Computed values

[SevenNet-l3i5 (machine-learned potential)] AgLiF₄(001) [P2₁/c], t_film = 12.1 Å: E_surf = 0.09 J/m2
[PBE] L21 Co₂FeGe(110), t_film = 4.1 Å: E_surf = 1.68 J/m2
[RPBE] rock-salt HfN(001), t_film = 18.2 Å (remark: doubtful: it includes the strain energy of another functional's geometry): E_surf = 1.34 J/m2
[PET-OMat-S (machine-learned potential)] MoTiN(110) [I4₁md], t_film = 5.9 Å: E_surf = 2.41 J/m2
[PBEsol] V₃Si₄As₂(001) [C222], t_film = 19.3 Å: E_surf = 2.02 J/m2
[r²SCAN] ordered Mg₀.₂Cd₀.₄Zn₀.₄Te(11-20) [R3m], t_film = 8.9 Å: E_surf = 0.27 J/m2
[PET-OMAD-S (machine-learned potential)] ordered CdSe₀.₅Te₀.₅(11-20) [P3m1], t_film = 4.4 Å: E_surf = 0.22 J/m2
[WC] rutile-type WO₂(100), t_film = 7.5 Å (remark: doubtful: it includes the strain energy of another functional's geometry): E_surf = 1.75 J/m2
[PET-OMAD-S (machine-learned potential)] Ca2Si2As3Br3 [Cm], (010) surface, 6.2 Å film: E_surf = 0.05 J/m2
[CHGNet 0.3.0+D3(BJ) (machine-learned potential)] ordered Mg₀.₅Zn₀.₅O(100) [Pmn2₁], t_film = 9.9 Å: E_surf = 1.33 J/m2
[PBE+D3(BJ)] GaCa₄LiAs₄(010) [Cm], t_film = 8.5 Å (remark: doubtful: it includes the strain energy of another functional's geometry): E_surf = 1.07 J/m2
[PBE] ordered Ta₀.₅Nb₀.₅P(010) [Cm], t_film = 6.7 Å: E_surf = 2.61 J/m2
[optB86b-vdW] Cd₃Sc(0001) [P6₃/mmc], t_film = 9.6 Å (remark: doubtful: it includes the strain energy of another functional's geometry): E_surf = 1.02 J/m2
[PBE+rVV10L] RuWN(100) [P4/nmm], t_film = 5.7 Å (remark: doubtful: it includes the strain energy of another functional's geometry): E_surf = 2.69 J/m2
[PBEsol] ordered Zr₁.₅Ti₀.₅N(010) [Amm2], t_film = 7.7 Å (remark: doubtful: it includes the strain energy of another functional's geometry): E_surf = 2.49 J/m2
[PW91] tetrataenite (NiFe), (110) face, t_film = 8.7 Å (remark: doubtful: it includes the strain energy of another functional's geometry): E_surf = 2.34 J/m2
[PBEsol] AuNiMn₂(110) [P4/mmm], t_film = 8.3 Å (remark: doubtful: it includes the strain energy of another functional's geometry): E_surf = 1.61 J/m2
[PET-OMat-S (machine-learned potential)] SnPdAg₂(001) [Pmmn], t_film = 10.3 Å: E_surf = 0.80 J/m2
[BLYP] PtHfGe₂(100) [Pmn2₁], t_film = 3.8 Å (remark: doubtful: it includes the strain energy of another functional's geometry): E_surf = 0.67 J/m2
[PBEsol] Cd5S4Se [R3m], (11-20) surface, 8.3 Å film: E_surf = 0.39 J/m2
[RPBE] NiPtSi₂(100) [Pmn2₁], t_film = 7.0 Å (remark: doubtful: it includes the strain energy of another functional's geometry): E_surf = 1.42 J/m2
[PET-OMat-S (machine-learned potential)] TiCrC2 [R-3m], (11-20) surface, 4.4 Å film: E_surf = 2.74 J/m2
[PET-OMAD-S (machine-learned potential)] ordered GaP₀.₅Sb₀.₅(11-20) [P3m1], t_film = 8.3 Å: E_surf = 0.47 J/m2
[SevenNet-0 (machine-learned potential)] In₂Sc₂YN₅(010) [Immm], t_film = 9.3 Å: E_surf = 0.84 J/m2